Simulation summary

an O-phase Ti2NbAl(041) slab was studied in r²SCAN, where its electron work function equals 3.89 eV.
Within r²SCAN, the (101) surface of Hf6Sn2O (space group P4/mnc) is found to have an electron work function of 4.11 eV.
Within r²SCAN, the (01-12) surface of NaMo6Se8 (space group R-3) is found to have an electron work function of 5.18 eV.
Within r²SCAN, the (11-3) face of Pr2Dy3Si4 (praseodymium dysprosium silicide) (space group P21/c) is found to have an electron work function of 3.18 eV.
The (114) surface of Zr12AgAl3 (space group P4/mmm) was studied in r²SCAN, where its electron work function equals 4.04 eV.
The (112) surface of Nd3Rh7Sb4 (space group C2/m) was studied in r²SCAN, where its electron work function equals 4.12 eV.
Within r²SCAN, an intermetallic SrHg2In2(110) slab (space group I4/mmm) is found to have an electron work function of 3.45 eV.
Within r²SCAN, an intermetallic Sr2CuGa7(110) slab (space group P-4m2) is found to have an electron work function of 3.55 eV.
The (001) face of YCuSb2 (yttrium copper antimonide) (space group P4/nmm) was studied in GGA-PBEsol, where its electron work function equals 4.66 eV.
a CsCl-type ZrZn(211) slab was studied in r2SCAN+rVV10, where its electron work function equals 3.85 eV.
Within r²SCAN, an intermetallic Li3MgGa2(10-10) slab (space group P63/mmc) is found to have an electron work function of 3.08 eV.
a Sc2GeSe(100) slab (space group I41/amd) was studied in r²SCAN, where its electron work function equals 4.07 eV.
a Hf2Sb3Te(110) slab (space group Pnnm) was studied in r2SCAN+rVV10, where its electron work function equals 4.75 eV.
Within r²SCAN, the (310) surface of Zr3P (space group P42/n) is found to have an electron work function of 3.25 eV.
Within r2SCAN+rVV10, a B2 CaTl(110) slab is found to have an electron work function of 3.34 eV.
The (001) face of LaTcSi (lanthanum technetium silicide) (space group P4/nmm) was studied in r²SCAN, where its electron work function equals 1.99 eV.